Calculated properties

r2SCAN on HSE06 geometries gives rhodium replacing hafnium (Rh_Hf) in baddeleyite-type HfO₂ (defect charge 0, electron spin 1/2, point symmetry ~C1) a total hafnium spin population of 0.01 electrons, a total oxygen spin population of 0.29 electrons and a total rhodium spin population of 0.70 electrons. DD-PBE0 on HSE06 geometries gives La on Zr's site next to Sr on Hf's site in HfZrO4 (Pc) (polar orthorhombic phase, Hf and Zr in alternate (001) planes, charge 0, spin 1/2, about C1 symmetry) (remark: the defect's images may have set the spin's place) a total hafnium spin population of -0.01 electrons, a total lanthanum spin population of 0.01 electrons, a total oxygen spin population of 1.03 electrons, a total strontium spin population of 0.00 electrons and a total zirconium spin population of -0.03 electrons.